First-principles data

compound  symmetry  system  theory  remark  result  measured
tantalum diphosphide  C2/m, #12  -  PBEsol  -  formation energy from the elements -0.8 eV atom⁻¹  -
Ti₄Ni₇Ge₆  Im-3m, #229  -  PW91  doubtful  average DOS within approximately ±0.4 eV of the Fermi level 0.887 states/eV per atom  -
SnWS₅  I4mm, #107  -  PET-MAD-S 1.6 (machine-learned potential)  -  lowest q = 0 optical phonon frequency ν_opt (minus sign if imaginary) 11.98 1/cm  -
SnSb₂O₄  R-3m, #166  -  PBE+D3(BJ)  -  formation energy from the elements -0.9 eV atom⁻¹  -
Ga₃Al₃P₅As  P3m1, #156  -0.5% isotropic strain within the (0001) plane  PBEsol  -  (0001) out-of-plane strain 0.226 %  -
B2NP  Cmm2  -  GW (G0W0@PBE)  -  calculated bandgap energy 1.6 eV  -
B4SbAs2P  P-42m  -  PBE  without LO-TO splitting  highest phonon wavenumber at q = 0 (without LO–TO splitting) 742 1/cm  -
rhombohedral indium sesquioxide  -  -  LDA  -  calculated bandgap energy 1.0 eV  optical gap = 3.7 eV (corundum (α))